Calculations on O vacancy in β-Zn2V2O7 in C2/m (site 2c at 0 0 0.5) with r²SCAN with HSE06 band edges (remark: further charges may be stable; The perfect crystal gains by a distortion that a defect or a carrier set off in another calculation, so it is probably unstable at 0 K, and these numbers are for the undistorted form) yield a unpaired electrons (charge +2) of 0.00 and a unpaired electrons (charge +1) of 1.
With r²SCAN with HSE06 band edges, we obtain for a native Zn interstitial in wurtzite zinc sulfide in P6₃mc, #186 (remark: further charges may be stable) a unpaired electrons (charge +2) of 0.00, a unpaired electrons (charge +1) of 1 and a unpaired electrons (charge 0) of 0.00.
With r²SCAN with HSE06 band edges, we obtain for C on O's site in Sc2(SeO3)2(SeO4) in P21/c (site 4e at 0.27 0.72 0.88) a unpaired electrons (charge -1) of 1 and a unpaired electrons (charge -2) of 0.00.
With r²SCAN+rVV10 with HSE06 band edges, we obtain for a Bi-on-N antisite defect in tetragonal BiCa₂NSr in P4/mmm, #123 a unpaired electrons (charge +1) of 1 and a unpaired electrons (charge 0) of 0.00.
With r²SCAN with HSE06 band edges, we obtain for F on O's site in Ba2ZnO3 in C2/c (site 8f at 0.18 0.33 0.87) a unpaired electrons (charge +1) of 0.00, a unpaired electrons (charge 0) of 1 and a unpaired electrons (charge -1) of 0.00.
With r²SCAN with HSE06 band edges, we obtain for a F vacancy in trigonal yttrium oxyfluoride (remark: further charges may be stable) a unpaired electrons (charge +1) of 0.00, a unpaired electrons (charge 0) of 1 and a unpaired electrons (charge -1) of 0.00.
Calculations on a substitutional Mg impurity at the Al site in tetragonal AgAlS₄Zn₂ in I-42m, #121 with r²SCAN with HSE06 band edges yield a unpaired electrons (charge +1) of 0.00, a unpaired electrons (charge 0) of 1 and a unpaired electrons (charge -1) of 0.00.
With r²SCAN with HSE06 band edges, we obtain for interstitial N in InAlN2 in Pna21 a unpaired electrons (charge +3) of 0.00, a unpaired electrons (charge +2) of 1, a unpaired electrons (charge +1) of 2 and a unpaired electrons (charge 0) of 1.